Computed values

1. Mg2BeHgZn2Te6 [C2]: DFT-r2SCAN average distance between Te and its 4 nearest neighbours 2.701 Å
2. MgB2Se3S [Cm]: r2SCAN+D3(BJ)-ATM harmonic mean of the directional hole effective masses 0.545 mₑ